formula & symmetry & case & method & remark & result \\
\hline
cyclo[CH$_{2}$CH$_{2}$CH$_{2}$CH$_{2}$CH$_{2}$CH$_{2}$] adsorbed on Mo/Si-terminated tetragonal MoSi$_{2}$(110) & - & - & RPBE//rev-vdW-DF2 & the same calculation in rev-vdW-DF2 missed its lab check & adsorption energy (negative values indicate binding) 0.22 eV; formation energy relative to CH$_{4}$(g) and H$_{2}$(g) 4.93 eV \\
IrAl & #221 & Pt diffusing by the vacancy mechanism, occupying the Ir lattice site, associated with a missing Ir atom & r²SCAN & - & Bader charge of Pt in the lowest-energy configuration -2.54 e; magnetic moment of Pt in the lowest-energy state 0 Bohr magnetons; ΔV$_{rel}$ (ground state) -3.7 Å³; shortest Pt–Al interatomic distance in the most stable configuration 2.59 angstrom; shortest Pt–Ir interatomic distance in the most stable configuration 2.98 angstrom \\
hafnium diboride & #191 & Sn impurity, element-rich limits at μ$_{i}$ = μ$_{i}$(pure element) or where a vacancy formation energy reaches zero, other compounds neglected & PBEsol on r²SCAN geometries & not checked against measurements; may not be converged with the cell's size; this route is in doubt & equilibrium E$_{a}$ for interstitial diffusion from the ground-state site, Hf-rich 10.77 eV; equilibrium E$_{a}$ for interstitial diffusion from the ground-state site, B-rich 13.25 eV \\
4H-silicon carbide & - & C–Ga defect pair ($\mathrm{C_{i}}$–$\mathrm{Ga_{Si}}$), 4H polytype, charge 0, spin 1/2, on the quasi-cubic site of Si, about Cs symmetry, nucleus: Si with 4 C at 1.86 to 1.90 Å, 3.27 Å from the atom with the most spin, mean of 2 alike & DD-PBE0 on HSE06 geometries & - & local spin population from Voronoi analysis 0.006 electrons \\
ruthenium aluminide & #221 & pair of substitutional titanium (replacing aluminum) and interstitial nitrogen atoms, structure type: CsCl, supercell size: 108 sites & RPBE on rescaled r²SCAN geometries & not checked against measurements; only an order of magnitude, with no vibrational entropy & log10 of the equilibrium association constant K = [XY]/([X][Y]) in dilute solution at 100 °C (pair and free-solute concentrations per host atom) 6.0; log10 of the equilibrium association constant K = [XY]/([X][Y]) in dilute solution at 400 °C (pair and free-solute concentrations per host atom) 3.6 \\
the reaction CH2F2* → CHF2* + H* on Rh(100) & - & - & rev-vdW-DF2 & - & length of the breaking C-H bond in the transition state 1.39 angstrom; abs(ν$_{imag}$) at the TS, rigid slab 620 cm^-1; Q$_{ads}$^TS (Bader, net) -0.10 e; ZPE correction to the forward barrier -0.16 eV \\
amorphous 1:1:4 indium-gallium-zinc oxide & - & O atom (bonded to 2 Ga and 2 Zn; 3.85 Å from the defect) at interstitial H (charge -1; as a hydroxyl; nearest metals Zn at 2.3 Å, Zn at 2.5 Å, Zn at 2.5 Å, Zn at 2.6 Å and Ga at 2.9 Å) & r²SCAN & not checked against measurements; a learned potential made the glass; it may ionize in a larger cell; metals trap two of the electrons, and in HSE06 such forms are almost never as stable as charge +1; includes a lasting rearrangement of the glass; without the cell's charged background, about 0.2 eV higher per unit of positive charge; with the core hole its sign may differ & initial-state ΔBE(O 1s) vs. the O mean in the defect-free film 1.08 eV; O 1s binding energy shift without final-state effects, relative to the same atom in the absence of the defect -0.02 eV \\
Se-doped cubic BN (F-43m) with 1.56% of the N sites substituted (1.3×10²¹ cm⁻³) & - & neutral dopants in a periodic supercell, undoped r2SCAN lattice parameters, without SOC & LAK on r²SCAN geometries & not checked against measurements & relative band velocity at E$_{F}$ (doped/undoped, with the dopant-array band-folding correction) 0.98; Bloch spectral weight of the unfolded band at the Fermi level E$_{F}$ 90 %; contribution of selenium orbitals to the band on the Fermi surface (FS) 4.3 %; replaced-atom character of the undoped band at the Fermi surface 0.6 % \\
CH* → C* + H* on N-precovered Ir(111) (3.9 N atoms/nm²) & - & cell cross-section 1.03 nm^2 & RPBE//rev-vdW-DF2 & not checked against measurements & energy change of the surface reaction, each species adsorbed on its own 0.80 eV \\
α-cristobalite SiO2(101) with 4.9 single silanols per nm² & - & band of the bend of OH bonded to Si (mixed with the Si-O stretch of OH bonded to Si; the higher in wavenumber of 2 such; one mode per cell) at the reacting site after the step O-SiMe3* + ZrCl4 → O-ZrCl3* + SiMe3Cl (earlier: SiMe3(NMe2) binds at O-H and loses NMe2 as HNMe2), 1.6 nm² cell & GGA-PBEsol & such values missed their lab check in r2SCAN+rVV10; the product may have lower forms & harmonic vibrational frequency 908 cm^-1 \\
GeTe & R3m & polar rhombohedral structure, in compression along [0001], other stresses relaxed & r²SCAN & past the first instability in r2SCAN & transverse strain ε$_{⊥}$ orthogonal to [2$\bar{1}$$\bar{1}$0] and the load under an applied compressive strain of 8% 1.5 %; transverse strain ε$_{⊥}$ orthogonal to [2$\bar{1}$$\bar{1}$0] and the load under an applied compressive strain of 10% 2.0 %; transverse strain ε$_{⊥}$ orthogonal to [2$\bar{1}$$\bar{1}$0] and the load under an applied compressive strain of 12% 2.6 %; transverse strain ε$_{⊥}$ orthogonal to [2$\bar{1}$$\bar{1}$0] and the load under an applied compressive strain of 14% 3.3 %; transverse strain ε$_{⊥}$ orthogonal to [2$\bar{1}$$\bar{1}$0] and the load under an applied compressive strain of 16% 4.1 %; transverse strain ε$_{⊥}$ orthogonal to [2$\bar{1}$$\bar{1}$0] and the load under an applied compressive strain of 18% 5.0 % \\
magnesium and tantalum co-doped ZrO$_{2}$, antipolar orthorhombic phase (Pbca), at 6.25% and 12.5% of cation sites, respectively & - & 0 GPa, Zr$_{26}$Ta$_{4}$Mg$_{2}$O$_{64}$ quasirandom supercell, single configuration & GGA-PBEsol & not checked against measurements & shortest lattice parameter of the pseudocubic cell 4.996 angstrom; intermediate pseudocubic lattice constant 5.050 angstrom; maximum pseudocubic lattice parameter 5.221 angstrom \\
Al(iPr-amd)Cl adsorbed on Al-terminated Ni2Al3(10-11) & - & iPr-amd: N,N'-diisopropylacetamidinate & rev-vdW-DF2 & this method missed its lab check & ΔE$_{f}$ (vs. Al(s), CH$_{4}$(g), NH$_{3}$(g), HCl(g), H$_{2}$(g)) 2.47 eV \\
bare ($\bar{1}$11) surface of monoclinic ZrO$_{2}$ & - & C atom (in C12H29N3Ta; bonded to 2 H, N and C; one of 4 alike) of reacted Ta(NtBu)(NEt2)3 (split into C12H29N3Ta (on O and Zr) and C4H10N (on Zr)), adsorbed at a surface density of 0.56 × 10¹⁴ per cm² & r²SCAN+rVV10 & other products may be lower & C–H bond length 1.10 angstrom; C–N bond length 1.47 angstrom; bonded C–C distance 1.52 angstrom; height h above the top non-H atom of the adsorbate-free slab 3.0 angstrom \\
CH$_{3}$NC(CH$_{3}$)O on the (0001) surface of cobalt & - & - & r²SCAN+rVV10//rev-vdW-DF2 & the same calculation in rev-vdW-DF2 missed its lab check & energy of formation from CH$_{4}$(g), NH$_{3}$(g), H$_{2}$O(g) and H$_{2}$(g) 2.39 eV \\
germanium & - & Tc substitutional, M$_{tot}$ = 1 μ_B at q = 0, M$_{tot}$ = 0 μ_B at q = -1 & HISS & this method missed its lab check & E(0/-) - E$_{VBM}$ 0.33 eV; E$_{CBM}$ - E(0/-) 0.74 eV \\